Calculated properties

Calculations on HfZrVRe3 (P6_3mc, No. 186) with DFT-LDA (remark: doubtful: it includes the strain energy of another functional's geometry) yield an enthalpy of mixing ΔH_mix from the P63/mmc end members Hf2VRe3 and Zr2VRe3 of -0.029 meV/atom.